DFT results

r2SCAN predicts that Al<sub>2</sub>AuNb in P4/mmm, no. 123 has a formation enthalpy of -0.46 eV/atom. r2SCAN+rVV10 gives C<sub>9</sub>H<sub>9</sub>Cl<sub>2</sub>NO in P-1, no. 2 a B/G ratio of 2.44, a longitudinal elastic wave velocity (v<sub>l</sub>) of 3.42 km/s, a transverse elastic wave velocity v<sub>t</sub> of 1.76 km/s, a Debye sound velocity v<sub>D</sub> of 1.97 km/s, a characteristic Debye temperature Θ of 266 K and a minimal lattice thermal conductivity (k<sub>min</sub>) of 0.79 W/mK. r2SCAN+rVV10 predicts that USc<sub>2</sub>Rb<sub>3</sub>Te<sub>6</sub> in C2/m, no. 12 has an occupation n_4p per Rb atom of 6.0, a band center ε_4p − E<sub>VBM</sub> of occupied Rb states of -12.43 eV, an occupation n_3d per Sc atom of 1.6, a band center ε_3d − E<sub>VBM</sub> of occupied Sc states of -2.89 eV, an occupation n_6d per U atom of 2.0 and an occupation n_5f per U atom of 3.2. r2SCAN gives Rh<sub>3</sub>WTi<sub>4</sub> in P4/mmm, no. 123 an EFG V<sub>zz</sub> (W) of 28.2 ×10²¹ V/m² and a tungsten electric field gradient (EFG) asymmetry parameter of 0.00.